Computed values

With HSE06+D3(BJ), we obtain for AlFTe (P-1, #2) a theoretical smallest direct gap of 2.988 eV. With r2SCAN+rVV10, we obtain for HfPt$_2$S$_2$Se$_4$ (Cm, #8) a theoretical band gap of 0.86 eV. Calculations on Hf3Ga2 (P4/mbm) with HSE03 yield a density of states within about 0.2 eV of the Fermi level of 0.906 states/eV per atom. Calculations on Cs$_3$H$_6$Rh (Fm-3m, #225) with optB88-vdW yield an electron effective mass of 0.49 m_e. Calculations on Se$_{10}$Sn$_3$Ta$_2$ (P-3m1, #164) with r2SCAN+D3(BJ) yield a density of states within about 0.4 eV of the Fermi level of 0.275 states/eV per atom. Calculations on CsF$_6$KSe (P312, #149) with PBEsol yield an electron effective mass of 2.56 m_e. With r²SCAN, we obtain for CrCoPt6 (P4mm) (+2% biaxial strain in the (001) plane) (remark: doubtful) a lattice constant c of 7.595 Å. Calculations on BiPd$_6$Zr (P4/mmm, #123) with PBEsol yield a formation energy of -0.55 eV/atom. Calculations on Cl$_6$CsI (R-3, #148) ((0001) plane strained biaxially by -4.5%) with mBJ (remark: doubtful) yield an electron effective mass of 2.05 m_e. Calculations on MgPt$_9$Zr$_2$ (P4/mmm, #123) ((110) plane strained biaxially by +1%) with r²SCAN yield a density of states within about 0.4 eV of the Fermi level of 0.529 states/eV per atom, an energy relative to the unstrained cell of 3.974 meV/atom and a mean in-plane stress, positive in tension of 3.878 GPa. With PBEsol, we obtain for AlH$_6$KRu (P312, #149) a formation energy of -0.28 eV/atom. With r²SCAN, we obtain for Ir2NiCuAl6 (Amm2) (at 10 GPa) a density of states within about 0.2 eV of the Fermi level of 0.302 states/eV per atom. With HSE06, we obtain for Al$_2$Mn$_3$PdZr$_2$ (P3m1, #156) a density of states within about 0.2 eV of the Fermi level of 0.353 states/eV per atom, a spin polarisation near the Fermi level of 1.19 % and a largest spin moment on one atom of 4.332 μB. Calculations on Mg2La3AlO8 (Amm2) with MGGAC (remark: doubtful) yield a hole mass (harmonic mean over directions) of 2.107 m_e. With HSE06, we obtain for Al$_2$BN$_2$Sb (P3m1, #156) a density of states within about 0.4 eV of the Fermi level of 0.091 states/eV per atom. With MGGAC, we obtain for ordered In$_{0.8}$Al$_{0.2}$P$_{0.8}$Sb$_{0.2}$ (Imm2, #44) (at a pressure of 1 GPa) (remark: doubtful) an extinction coefficient at 589 nm of 0.120. With r2SCAN+rVV10, we obtain for C12H12Br2Cl2AuN2 (P-1) (+2.4% uniaxial strain along [100]) a volume of 12.2 Å³/atom. With PBEsol, we obtain for BaCaO2 (P4/nmm) a formation energy of -2.72 eV/atom. Calculations on Br$_2$CrI (C2, #5) (alternating spin-up and spin-down (100) planes) with HSE06 yield a theoretical band gap of 2.31 eV. Calculations on B$_3$CCo$_2$Gd$_2$ (P1, #1) (at a pressure of 3 GPa) with HSE06 yield a density of states within about 0.2 eV of the Fermi level of 0.218 states/eV per atom, a spin polarisation near the Fermi level of 3.81 % and a largest spin moment on one atom of 7.028 μB. Calculations on In$_6$ScY (P4/mmm, #123) with HSE06 yield a theoretical band gap of 0.00 eV. With LDA, we obtain for MgZn2Te3 (Cm) (remark: doubtful: it includes the strain energy of another functional's geometry) an energy relative to the Cc order of 6.466 meV/atom. Calculations on Lu2S3 (R-3m) with N12-SX yield a theoretical smallest direct gap of 3.523 eV. With rVV10, we obtain for COTe (R3m, #160) a lowest optical phonon at the zone centre (negative if imaginary) of 82.12 cm⁻¹.